DFT results

| Formula | Symmetry | Functional | Magnetic moment per atom [μ_B/atom] |
|---|---|---|---|
| Hf1 O12 Rb2 Te3 | #166 | r2SCAN | 0.0 |
| Ti2ZnB2 | Cmmm | r2SCAN | 0.0 |
| Ag4 Zn3 | #139 | r2SCAN | 0.0 |
| Ca3 Mg4 O24 Si8 Sr1 | #3 | r²SCAN+rVV10 | 0.0 |
| Ca2 O3 Sc1 | #71 | r2SCAN | 0.0 |
| 1T-ZrSe2 | P-3m1 | r²SCAN+rVV10 | 0.0 |
| Co1 Ru3 | #194 | revTPSS | 0.0 |
| dititanium nitride (Ti2N) | #227 | r2SCAN | 0.0 |
| Cu3 Rb1 Se2 | #164 | HSE06 | 0.0 |
| O6 Sc2 U1 | #162 | r2SCAN | 0.0 |
| Al1 Li4 Sr1 | #191 | r2SCAN | 0.0 |
| Al8 Co1 Sc2 | #123 | r2SCAN | 0.0 |